{"formula": "tetragonal HfWO5 (hafnium tungsten oxide)", "sg": "I4mm, no. 107", "case": "under an applied pressure of 3 GPa", "xc": "LAK", "conduction-band effective mass [m_0]": 0.51}
{"formula": "Ga3AlO6", "sg": "Cm", "case": "+1.6% biaxial strain in the (001) plane, other dimensions held", "xc": "DFT-PBEsol", "conduction-band effective mass [m_0]": 0.26}
{"formula": "monoclinic AlNbO4 (aluminium niobate)", "sg": "P21/c, no. 14", "case": "under an applied pressure of 9 GPa", "xc": "PW91", "remark": "doubtful", "conduction-band effective mass [m_0]": 1.12}
{"formula": "monoclinic GaAlN2 (gallium aluminum nitride)", "sg": "Cm, no. 8", "case": "(001) in-plane biaxial strain of +1%", "xc": "DFT-PBE", "conduction-band effective mass [m_0]": 0.23}
{"formula": "orthorhombic Ag2O3 (disilver trioxide)", "sg": "Fdd2, no. 43", "case": "-1% strain applied along the [001] axis", "xc": "DFT-PBEsol", "conduction-band effective mass [m_0]": 0.91}
{"formula": "trigonal Cs3BiSbBr9", "sg": "P3m1, no. 156", "case": "[11-20]–[1-100] shear strain: +1.12%", "xc": "AM05", "conduction-band effective mass [m_0]": 0.37}
{"formula": "trigonal Zr3Si5C8", "sg": "P3m1, no. 156", "case": "+2% strain applied along the [0001] axis", "xc": "DFT-r2SCAN", "conduction-band effective mass [m_0]": 0.86}
{"formula": "rocksalt rubidium bromide", "case": "(001) plane strained biaxially by +2%, remaining dimensions unchanged", "xc": "DFT-PBE", "conduction-band effective mass [m_0]": 0.38}